crystal; space group; system; theory; remark; net magnetization [μB/atom]
CuMnAs; P4/nmm; -3% biaxial strain in the (001) plane; MS-B86bl; not the ground state; 1.0
FeIr7; Fm-3m; -; mBEEF; not the ground state; 0.5
MnTe5; P2/m; -; DFT-r2SCAN; -; 0.0
NbMoSe3Te; P3m1; -; DFT-HSE06; -; 0.2
VInAsF6; P3; on the lattice of VInSbF6; DFT-HSE06; doubtful: it relaxed to a cell whose proportions differ from the given one's by over 8%; 0.3
SrCo2As2; I4/mmm; -; PBEsol+SOC; -; 0.2
La2FeAlO6; I4/m; +1.5% biaxial strain in the (001) plane; HISS; not the ground state; 0.5
NdInOSe2; P4/nmm; at 4.5 GPa; DFT-HSE06; -; 0.6
MnPd2; Immm; -; AM05; not the ground state; 1.5
ZrTiClF5; I4mm; -; DFT-PBEsol; not the ground state; 0.2
InGaAlVAs4; Pm; +1.6% uniaxial strain along [100]; r2SCAN+D3(BJ); -; 0.2
stannite Cu2CoSiS4; -; -; DFT-HSE06; not the ground state; 0.4